DFT results

With r2SCAN+rVV10, we obtain for C11H15NO4 (#4) a volume of 8.6 Å3/atom.

With HSE06, we obtain for Sr2GeS4 (#11) a calculated smallest direct band-gap energy E_g,dir of 3.48 eV and a calculated energy gap including spin-orbit interaction of 3.41 eV.

Calculations on ordered YRh2Ga1.5Al0.5 (#115) with r²SCAN yield a density of states at the Fermi level of 0.46 per eV per atom.

With r2SCAN+rVV10, we obtain for LaAgGeTe3 (#11) a germanium 4s band centre (filled states only, valence band top at zero) of -6.89 eV, a 4p orbital population per Ge atom (occupied states) of 2.1, a 5s orbital population per Te atom (occupied states) of 1.7, a tellurium 5s band centre (filled states only, valence band top at zero) of -10.86 eV, a 5p orbital population per Te atom (occupied states) of 4.4 and a tellurium 5p band centre (filled states only, valence band top at zero) of -2.28 eV.

Calculations on BaYGa2 (#123) with r²SCAN yield a volume of 27.8 Å3/atom.

Calculations on GeN2I2 (#12) with r2SCAN+rVV10 yield a 4s orbital population per Ge atom (occupied states) of 2.0, a germanium 4s band centre (filled states only, valence band top at zero) of -6.43 eV, a 4p orbital population per Ge atom (occupied states) of 1.6, a germanium 4p band centre (filled states only, valence band top at zero) of -2.96 eV, a 2p orbital population per N atom (occupied states) of 3.0 and a nitrogen 2p band centre (filled states only, valence band top at zero) of -6.01 eV.

With r²SCAN, we obtain for orthorhombic copper(II) tantalate (#47) an E_f of -2.57 eV/atom.

Calculations on TaMn2Fe5 (#139) with r²SCAN yield an EFG V_zz (Ta) of -10.4 ×10²¹ V/m², a (V_xx − V_yy)/V_zz at the Ta site of 0.00, a Ta NQCC (absolute value) of 800 MHz, a position of the highest-frequency peak in the tantalum NQR spectrum of 171 MHz, an EFG V_zz (Mn) of -1.81 ×10²¹ V/m² and a (V_xx − V_yy)/V_zz at the Mn site of 0.00.

Calculations on ZnCm6Si2S14 (P3) with r2SCAN shifted to the HSE06 gap yield an ordinary refractive index at 589 nm of 2.77 and an index of refraction for c-polarized light (589 nm) of 2.75.

With r²SCAN, we obtain for Hf5NiSb3 (P63/mcm) an intensity reflection coefficient at 450 nm of 46 %, an intensity reflection coefficient at 550 nm of 52 %, an intensity reflection coefficient at 633 nm of 52 % and an intensity reflection coefficient at 650 nm of 51 %.

With HSE06, we obtain for AgCo2S4 (#227) a calculated band gap of 0.00 eV.

Calculations on Y3Sc2Cu3 (#71) with r²SCAN yield an intensity reflection coefficient at 450 nm of 42 %, an intensity reflection coefficient at 550 nm of 48 %, an intensity reflection coefficient at 633 nm of 52 % and an intensity reflection coefficient at 650 nm of 54 %.